Calculated properties

BF3(ads) on a-HfO2, OH site density 6.7 /nm², intact molecule, surface coverage 0.84 nm^-2 by HSE06-D3//r²SCAN+rVV10 (remark: not checked against measurements; one small patch, and a learned potential made the glass; a bond of the surface opens) -> adsorption energy (negative if bound) -1.94 eV
SiH2(NHtBu)2 adsorbed on dried amorphous SiO2, with strained, exposed Si and 1.4 free OH per nm², coverage 0.69 per nm², intact by RPBE-D3//r²SCAN+rVV10 (remark: the same calculation in r2SCAN+rVV10 missed its lab check; one small patch, and a learned potential made the glass; the surface is metastable, as it has a lower form) -> adsorption energy (negative if bound) -1.78 eV
fluorinated α-Al2O3(0001) (15.3 bridging F/nm²) with adsorbed SiI4, intact molecule, surface coverage 0.73 nm^-2 by ωB97M-V//r²SCAN+rVV10 (remark: not checked against measurements) -> adsorption energy (negative if bound) -0.49 eV
CH3F adsorbed on bare Si(100), with buckled dimers (p(2×2)), coverage 0.85 per nm², intact by HSE06-D3//r²SCAN+rVV10 (remark: the same calculation in r2SCAN+rVV10 missed its lab check) -> adsorption energy (negative if bound) -0.41 eV